Q: What does a search for surface states (r²SCAN+rVV10) give for stannite Cu2ZnSiTe4 in I-42m (remark: may differ on a face or cut of like energy; a narrow gap among heavy atoms, without spin-orbit coupling)?
A: The calculated extent of unoccupied surface states into the band gap is 0.00 eV, the calculated extent of occupied surface states into the band gap is 0.00 eV and the calculated energy range of the band gap covered by surface states is 0.00 eV.

Task: estimate the r²SCAN, against HSE06's band edges result for interstitial Ru in M-yttrium tantalate in C2/c, No. 15.
Answer: position of the defect's donor level below E_CBM 1.95 eV, depth of the defect's deepest level from the nearer band edge 2.06 eV and acceptor ionisation energy (E_A − E_V) 5.09 eV

Task: estimate the r²SCAN+rVV10 result for As4MgSi2Zn in I-4, No. 82.
Answer: volume per atom 22 Å^3/atom

Q: What does RPBE give for a Co2Fe(110) slab in I4/mmm, No. 139 (slab: large)?
A: The DFT (RPBE) adsorption energy for O* is -0.264 eV.

Task: estimate the r²SCAN result for a Mo15Se19(10-10) slab in P63/m, No. 176.
Answer: meta-GGA (r2SCAN) adsorption energy for *H -0.01 eV, meta-GGA (r2SCAN) adsorption energy for *S -0.05 eV and E_ads(H) − E_ads(S) (r2SCAN) 0.04 eV

Q: What does DD-r²SCANH with spin-orbit coupling give for AlGa3P4 in P-43m, No. 215?
A: The smallest vertical gap relative to the band gap E_g, both from DD-r2SCANH is 0.04 eV.

Task: estimate the r²SCAN result for an AlBeLa3S7(11-21) slab in P63, No. 173.
Answer: specific surface energy 0.6 J/m²

Task: estimate the r²SCAN result for MnSi2Sr in Cmcm, No. 63.
Answer: ρ_calc 4.05 g/cc, E_compound − E_competing phases 31 meV atom⁻¹, cohesive energy per atom 4.01 eV/atom and total DOS at the Fermi energy 0.37 per eV per atom